DFT results

LAK on r2SCAN geometries run on a-InGaZnO4 obtained at a quenching rate of 3 K ps⁻¹, Ga atom (bonded to 5 O; 3.39 Å from the defect) at an O vacancy (charge +2; the missing O was bonded to 3 In; nearest metals In at 2.2 Å, In at 2.3 Å, In at 2.4 Å, Zn at 2.8 Å and Ga at 3.4 Å) (remark: such values missed their lab check; a learned potential made the glass; includes a lasting rearrangement of the glass) finished: C_Q(⁷¹Ga) = 22.0 MHz
HSE06 on r2SCAN geometries run on amorphous 1:3:2 indium-gallium-zinc oxide, Ga atom (bonded to 4 O; 3.76 Å from the defect) at interstitial H (charge +1; as a hydroxyl; nearest metals Ga at 2.4 Å, In at 2.7 Å, In at 2.7 Å, Ga at 3.0 Å and Zn at 3.3 Å) (remark: such values missed their lab check; a learned potential made the glass) finished: C_Q(⁷¹Ga) = -11.7 MHz
HSE06 on r2SCAN geometries run on amorphous Ga2O3, Ga atom (bonded to 5 O at 1.83 to 2.28 Å), defect-free, melt-quenched sample 2 (remark: such values missed their lab check; a learned potential made the glass) finished: C_Q(⁷¹Ga) = -15.7 MHz
HSE06 on r2SCAN geometries run on amorphous In-Ga-Zn oxide (In:Ga:Zn = 1:1:4), Ga atom (bonded to 4 O at 1.82 to 1.88 Å) (the lower in coupling of 2 such), defect-free, quenched sample 4 (remark: such values missed their lab check; a learned potential made the glass) finished: C_Q(⁷¹Ga) = 9.2 MHz
r2SCAN run on amorphous In-Ga oxide (In:Ga = 2:1), Ga atom (bonded to 5 O; 3.67 Å from the defect) at an O vacancy holding two H (charge 0; as two H on metals; the missing O was bonded to 3 In and 1 Ga; nearest metals Ga at 1.9 Å, In at 2.2 Å, In at 2.3 Å, In at 2.5 Å and In at 3.4 Å) (remark: such values missed their lab check; a learned potential made the glass) finished: C_Q(⁷¹Ga) = 23.6 MHz, EFG asymmetry parameter η = 0.50
LAK on r2SCAN geometries run on amorphous 1:1:2 indium-gallium-zinc oxide, Ga atom (bonded to 4 O; 3.97 Å from the defect) at an O vacancy (charge 0; the missing O was bonded to 2 Ga and 1 Zn; nearest metals Ga at 1.5 Å, Ga at 1.8 Å, Ga at 3.2 Å, Zn at 3.3 Å and Zn at 3.4 Å) (remark: such values missed their lab check; a learned potential made the glass; includes a lasting rearrangement of the glass) finished: C_Q(⁷¹Ga) = -25.3 MHz
HSE06 on r2SCAN geometries run on amorphous 3:1:1 indium-gallium-zinc oxide, Ga atom (bonded to 4 O; 3.25 Å from the defect) at interstitial H (charge -1; as a hydroxyl; nearest metals Zn at 2.3 Å, Zn at 2.5 Å, In at 2.5 Å, In at 2.8 Å and Ga at 3.0 Å) (remark: such values missed their lab check; a learned potential made the glass; metals trap two of the electrons, and in HSE06 such forms are almost never as stable as charge +1; includes a lasting rearrangement of the glass) finished: C_Q(⁷¹Ga) = 18.2 MHz
LAK on r2SCAN geometries run on gallium zinc oxide (amorphous, 5 Ga per 1 Zn), Ga atom (bonded to 4 O; 3.49 Å from the defect) at interstitial H (charge -1; as a hydroxyl; nearest metals Ga at 2.4 Å, Ga at 2.6 Å, Ga at 2.6 Å, Ga at 2.8 Å and Zn at 2.8 Å) (remark: such values missed their lab check; a learned potential made the glass; it may ionize in a larger cell; metals trap two of the electrons, and in HSE06 such forms are almost never as stable as charge +1; includes a lasting rearrangement of the glass) finished: C_Q(⁷¹Ga) = -9.7 MHz